[r2SCAN+D3(BJ)] TiMoS₂SeTe [Pm, no. 6] (remark: doubtful: the cell and its end members may not have kept one structure): energy of mixing from Mo2S2SeTe and Ti2S2SeTe in the Pm structure = 39.15 meV/atom
[r2SCAN+D3(BJ)-ATM] Ti₃MoS₄Se₂Te₂ [Cm, no. 8] (remark: doubtful: it includes the strain energy of another functional's geometry): energy of mixing from Mo2S2SeTe and Ti2S2SeTe in the Pm structure = 33.62 meV/atom